DFT results

m-O2Zr, C replacing O paired with Cl replacing O, charge -2, spin 1/2, on the O site with 4 Zr at a mean 2.21 Å and the O site with 3 Zr at a mean 2.09 Å, about C1 symmetry, nucleus: Zr with 7 O at 2.06 to 2.28 Å, 3.11 Å from the atom with the most spin / PBEsol on HSE06 geometries (remark: hardly checked against measurements for such a metal; much of the isotropic part may be the PAW potential's error; the isotropic part is numerically unsure by about 3 MHz; the orbital term is left out, and may be large; the isotropic part lacks core polarization) / ⁹¹Zr isotropic hyperfine coupling constant: 26.5 MHz
ordered Hf0.5Zr0.5O2 [Pc], Al replacing Hf paired with Ta replacing Hf, polar orthorhombic phase, Hf and Zr in alternate (001) planes, charge -1, spin 1/2, about C1 symmetry, nucleus: Zr with 7 O at 2.02 to 2.31 Å, 3.43 Å from the atom with the most spin / DFT-HSE06 (remark: hardly checked against measurements for such a metal; the isotropic part is numerically unsure by about 3 MHz; the isotropic part lacks core polarization) / ⁹¹Zr isotropic hyperfine coupling constant: -7.03 MHz